Computed values

| crystal | space group | theory | remark | result |
|---|---|---|---|---|
| tetragonal F4 Li3 Ni1 | I4/mmm, no. 139 | r2SCAN+U | - | site magnetic moment (max.) 0.95 μ_B; saturation magnetic polarisation Js 0.00 T; E(lowest non-FM order) − E(FM) -21 meV per magnetic atom |
| tetragonal Nb2 Sc1 Zn2 | I4/mmm, no. 139 | r2SCAN | the magnetic order is undecided | site magnetic moment (max.) 0.16 μ_B; saturation magnetic polarisation Js 0.00 T; magnitude of the spin polarisation P at the Fermi energy 0.0 %; E(lowest non-FM order) − E(FM) 0.0 meV per magnetic atom |
| Li2VO3 | C2/m | r2SCAN+U | - | site magnetic moment (max.) 0.70 μ_B; saturation magnetic polarisation Js 0.00 T; E(lowest non-FM order) − E(FM) -13.3 meV per magnetic atom |
| hexagonal Au1 Ga1 Ti1 | P6_3/mmc, no. 194 | r2SCAN+rVV10 | - | site magnetic moment (max.) 0.86 μ_B; saturation magnetic polarisation Js 0.00 T; magnitude of the spin polarisation P at the Fermi energy 0.0 %; E(lowest non-FM order) − E(FM) -17 meV per magnetic atom |